Simulation summary

* NiCu2Al (F-43m): SevenNet-0 (machine-learned potential) elastic constant C11 144.3 GPa, elastic constant C12 151.9 GPa, elastic constant C44 69.39 GPa
* In2Ga3N5 (Imm2): DFT (r2SCAN) hole mass (harmonic mean over directions) 0.921 m_e
* gallium antimonide-I, strained +2.25% in shear between [110] and [001]: mBJ calculated band gap 0.71 eV [measured: unstrained GaSb (ZnS type, F-43m): band gap = 0.7 eV (298 K)]
* Nb3Au (Pm-3n), -1.5% biaxial strain in the (111) plane: HISS density of states within about 0.2 eV of the Fermi level 1.124 states/eV per atom, energy relative to the unstrained cell 5.086 meV/atom, mean in-plane stress, positive in tension -3.188 GPa